compound & space group & case & theory & remark & result \\
\hline
antipolar Pbca ZrO$_2$ (100) slab in vacuum (6 cation layers) & - & Miller indices referred to a 10.1 × 5.3 × 5.1 Å cell, 1 HF adsorbed per 27 Å² surface cell on each side & r²SCAN+rVV10 & not checked against measurements & mean bond length of F bound to 1 cation (at the surface) 1.97 Å; mean Bader charge of F bound to 1 cation (at the surface) -0.74 e; mean bond length of O bound to 2 cations (at the surface) 1.97 Å; mean Bader charge of O bound to 2 cations (at the surface) -1.21 e; mean bond length of O bound to 4 cations (at the surface) 2.21 Å; mean Bader charge of O bound to 4 cations (at the surface) -1.36 e \\
HfO$_2$ & Pca2$_1$, orthorhombic & $\mathrm{Vac_{O}}$-$\mathrm{Ti_{Hf}}$ associate, ground-state structure at each charge state q & HSE06 & the supercell may bias an open shell's anisotropy; its two charges lie on unlike sites or axes; not checked against measurements & transition level above the valence band top at a hydrostatic volume change of -1.5% (+1/-1) 4.230 eV; transition level above the valence band top at a hydrostatic volume change of +1.5% (+1/-1) 4.227 eV; transition level above the valence band top at -2% biaxial strain in the (001) plane (+1/-1) 4.176 eV; transition level above the valence band top at +2% biaxial strain in the (001) plane (+1/-1) 4.262 eV; transition level above the valence band top at -1% strain under uniaxial stress along [100] (+1/-1) 4.212 eV; transition level above the valence band top at +1% strain under uniaxial stress along [100] (+1/-1) 4.241 eV \\
gadolinium-doped ZrO$_2$ in the polar Pca2_1 phase, Gd on 6.25% of cation sites with compensating V_O on 1.56% of O sites & - & film orientation (111), biaxial strain +1%, one Zr$_{30}$Gd$_2$O$_{63}$ SQS, switching path: uniform, via tetragonal & HSE06 on r²SCAN+rVV10 geometries & the tetragonal structure is distorted; 4f levels left out & calculated band gap (at the transition state) 5.28 eV \\
shorted parallel-plate capacitor made of (0001)-oriented WZ GaN and (111)-oriented, tantalum-terminated TaC electrodes & - & 8 cation planes thick, rock-salt TaC strained to fit the film, single domain, planes counted from the interface that the polarization points away from & r²SCAN+rVV10 & not checked against measurements; an interface reacted & mean cation Bader charge in cation plane 1 1.61 e; mean cation Bader charge in cation plane 2 1.61 e; mean cation Bader charge in cation plane 3 1.62 e; mean cation Bader charge in cation plane 4 1.62 e; mean cation Bader charge in cation plane 5 1.62 e; mean cation Bader charge in cation plane 6 1.62 e \\
a-InGaZnO (In:Ga:Zn = 2:2:1) & - & O atom (bonded to 2 In, 1 Ga and 1 Zn at 1.85 to 2.17 Å), pristine structure from quench run 4 & r²SCAN with semicore states & such values missed their lab check; a learned potential made the glass & quadrupole coupling C_Q of ¹⁷O 1.95 MHz \\
MnP-type NiSi & Pnma & In on Si's site & PBEsol & not checked against measurements & lowest principal value of the elastic dipole (positive if it expands the crystal) 9.2 eV; middle principal value of the elastic dipole (positive if it expands the crystal) 9.4 eV; highest principal value of the elastic dipole (positive if it expands the crystal) 11.5 eV \\
Cu2O(100) with 5.6 bridging OH per nm² (a model of copper's native oxide) & - & H2O adsorbed on a full inhibitor layer of 3-hexyne (bound by hexyne + H* → C6H11*; 2.8 per nm²), 1.43 nm² cell & transition-state theory on HSE06-D3(BJ)//r²SCAN+rVV10 & r2SCAN+rVV10 missed its lab check on layers' densities and losses & Arrhenius activation energy of molecular desorption (250 °C) 0.39 eV; log10 of the rate constant of molecular desorption in s⁻¹ (150 °C) 11.3; log10 of the rate constant of molecular desorption in s⁻¹ (250 °C) 12.2; log10 of the rate constant of molecular desorption in s⁻¹ (350 °C) 12.8 \\
Si(111) surface whose outermost atoms are each bonded to one terminal H & - & ordered monolayer of the alkene C8H8 (Si-H* + R-CH=CH2 → Si-CH2CH2R*, R = phenyl), 5.21 molecules/nm², 2 per cell & BEEF-vdW on rev-vdW-DF2 geometries & not checked against measurements & reaction energy per molecule (from the uncoated surface and the gas, negative if favourable) -0.86 eV \\
atomic Si on the Mo(111) surface & - & 1.9 Si atoms/nm², most stable site & rev-vdW-DF2 & - & largest displacement of a host atom 0.22 Å; strain energy of the host lattice 0.31 eV \\
S-substituted β-Ga$_2$O$_3$ (C2/m, S on O sites, S/(S+O) = 5.56 at.%, 3.2×10²¹ cm⁻³) & - & periodic array of neutral dopants, site beside 3 Ga (1 of them tetrahedral), at the undoped r2SCAN lattice, no spin-orbit coupling & HSE06 on r²SCAN geometries & not checked against measurements; the valence band edge is ill-defined & calculated mean energy of the second-lowest impurity band in the gap (above the valence band edge) 0.84 eV; calculated bottom of the second-lowest impurity band in the gap (above the valence band edge) 0.71 eV; calculated top of the second-lowest impurity band in the gap (above the valence band edge) 0.99 eV; filling of the second-lowest impurity band in the gap 100 %; share on S of the second-lowest impurity band in the gap 40 %; share on S's neighbors of the second-lowest impurity band in the gap 8 % \\
bare Co(0001) slab & - & surface Co atom (bonded to 9 Co, and to Hf of the adsorbate; 0.2 Å below the adsorbate-free surface's top heavy atom) beside intact adsorbed HfCl4, 1.19 nm⁻² coverage & RPBE ΔSCF on r²SCAN+rVV10 geometries & its lab check passed, but had no case like this; its calibration, in a metal, may not carry over; about the mean of a spin-split line & core-level Co 2p3/2 binding energy (from the Fermi level, calibrated to one measured line) 778.37 eV \\
gas-phase dissociative electron attachment e⁻ + BCl2(OMe) → BCl2 + OCH3⁻ & - & - & ωB97M-V//ωB97X-D3(BJ) & not checked against measurements & thermochemical threshold energy at 0 K 4.39 eV \\